First-principles data

| formula | symmetry | system | functional | remark | Ag 3d core-level binding energy shift relative to substitutional Ag on the Zn site in charge state -1 [eV] |
|---|---|---|---|---|---|
| wurtzite ZnO | P63mc | Ag on Zn's site next to Sn on Zn's site, charge +1, atom: Ag with 4 O at 2.19 to 2.53 Å, part of the defect | HSE06 ΔSCF on r2SCAN geometries | such values missed their lab check, which had only other elements | 1.06 |